r2SCAN predicts that a neutral Cu vacancy (11-fold site) in Cu7Zn2 [P-62m] (27-atom cell) has an average outward displacement of the defect's nearest neighbors of -0.046 angstrom and a maximum host-atom displacement Δr_max of 0.076 angstrom.

HSE06 gives a neutral molybdenum antisite on the vanadium site (Mo_V) in MoVF₆ [No. 148] (32-atom supercell, elemental reference states) (remark: doubtful: two programs disagree under PBEsol) a formation energy of 3.50 eV.

r2SCAN predicts that a (0 0 1) slab of AlTi₂O₅ [No. 63] (slab thickness = 4.8 Å) has an electron work function of 3.38 eV.

LDA predicts that a (1 1 0) slab of CuAgY [No. 107] (slab thickness = 12.5 Å) has an electron work function of 3.71 eV.

mBEEF gives a substitutional iron impurity at the nickel site (Fe_Ni) (site 2 of 4) in Ni₇Pd₃ [No. 187] (x_Fe = 4.76%) a density of electronic states g(E) within roughly 0.4 eV on either side of the Fermi level of 0.947 states/eV per atom, a spin polarization around the Fermi energy of -55.00 %, a total spin moment per cell of 21.88 μB and a highest spin magnetic moment among all atomic sites of 3.188 μB.

HSE06 predicts that a substitutional bismuth impurity at the tin site (Bi_Sn) in a sheet of Sn₂GeS₂Se₄ (x_Bi = 25%) (remark: doubtful) has an electron work function of 6.20 eV.

BEEF-vdW predicts that a (0 0 1) slab of nickel metasilicate [No. 15] (slab thickness = 9.7 Å) (remark: doubtful: it includes the strain energy of another functional's geometry) has a specific surface energy of 1.04 J/m2.

SCAN+rVV10 predicts that a neutral gallium antisite on the tin site (Ga_Sn) in Sn₂GaIn₆ [No. 12] (27-atom supercell, elemental reference states) (remark: doubtful: it includes the strain energy of another functional's geometry) has a formation energy of 0.14 eV.

r2SCAN+D3(BJ) predicts that a neutral P vacancy (site 4 of 5) in Ga8P5As3 [R3m] (48-atom cell) has a computed HOMO-LUMO energy gap ΔEHL of 0.000 eV.

HSE06 gives a substitutional copper impurity at the ruthenium site (Cu_Ru) in Al₄Ni₂RhRu [No. 123] (site fraction 1/4) (remark: doubtful: it includes the strain energy of another functional's geometry) a substitution energy of 1.45 eV.

HSE06 predicts that a substitutional silicon impurity at the arsenic site (Si_As) (site 4 of 5) in ordered In₀.₂Ga₀.₈As [No. 8] (site fraction 1/15) has a computed widest gap in the density of states around EF of 0.984 eV and a computed HOMO-LUMO energy gap ΔEHL of 0.000 eV. When In0.2Ga0.8As (alloy, F-43m) is measured, the band gap is 1.13 eV (film, 300 K, direct; epitaxial single crystal on (100) GaAs, n = 1e17-1e18 cm-3, electroreflectance).

PBEsol gives CdK₂Cs₂P₂ [No. 166] a me* of 0.30 m0.